Simulation summary

Y₆BiSe₅ (yttrium bismuth selenide) [C2/m, no. 12], (010) slab, 12.3 Å thick layer; HISS (remark: doubtful: it includes the strain energy of another functional's geometry); surface energy 0.88 J/m²
PbF3 [Fm-3m], (001) surface, 13.5 Å film; HSE06; theoretical band gap 3.42 eV
Zr-Pt-Ni-Zn compound Zr₃PtNi₂Zn₃ [P6̄2m, no. 189]; PBEsol; density of states within about 0.2 eV of the Fermi level 0.714 states/eV per atom
Na2CdSnS4 [I-4]; PET-OMat-S (machine-learned potential); volume 27.8 Å³ per atom
Ti₇As₂S₂ [Imm2, no. 44], V_S⁰ defect, 33-atom simulation cell; r2SCAN; density of states within about 0.4 eV of the Fermi level 0.721 states/eV per atom
CaNiAgGe [P4/nmm]; LDA (remark: doubtful: it includes the strain energy of another functional's geometry); energy of formation -0.37 eV per atom
W2Ru5Co [Amm2], neutral O interstitial, 32-atom cell; r2SCAN; largest shift of a host atom 0.278 Å
cobalt distannide, (100) thin film, thickness ≈ 13 Å; HSE12s; work function 4.43 eV
Al₅PSb₂As₂ [Cm, no. 8]; WC; volume 25.0 Å³ per atom
Sr2Ca3LaTe6 [C2/m], neutral Te vacancy (next to 3 Ca and 3 Sr), 36-atom cell; r2SCAN; density of states within about 0.4 eV of the Fermi level 0.323 states/eV per atom
Ag2S3 [Fdd2], (010) surface, 12.3 Å film; LDA (remark: doubtful: it includes the strain energy of another functional's geometry); surface energy 0.30 J/m²
V₄ZnAlC₂ (vanadium zinc aluminum carbide) [P6̄m2, no. 187]; r2SCAN; energy of formation -0.53 eV per atom